DFT results

Formula	Case	Theory	Remark	Activation barrier from the separately adsorbed reactants [eV]
reaction Ru(Me-amd)2* + O* → Ru(CH3NC(CH3)NCH2)(Me-amd)* + OH* on Ru(0001)	Me-amd: N,N'-dimethylacetamidinate	rev-vdW-DF2	this method missed its lab check	1.48
surface reaction MoCl4(ads) + Al(ads) → MoCl3(ads) + AlCl(ads) on Mo(321)	-	optB88-vdW//rev-vdW-DF2	the same calculation in rev-vdW-DF2 missed its lab check; the barrier may be too low, as DFT didn't follow the whole path; a reactant or product has no intact minimum	0.68
surface reaction CH3C(O)NCH2(ads) + O(ads) → CH3C(O)NCH(ads) + OH(ads) on Rh(111)	-	optB88-vdW//rev-vdW-DF2	the same calculation in rev-vdW-DF2 missed its lab check	1.54
reaction Ir(acac)3* + O* → Ir(CH3C(O)CC(CH3)O)(acac)2* + OH* on Ir(111) precovered with 5.0 O per nm²	1.61 nm² cell, acac: acetylacetonate	RPBE//rev-vdW-DF2	the barrier may be too high, as the path starts above the reactants' lowest state	0.52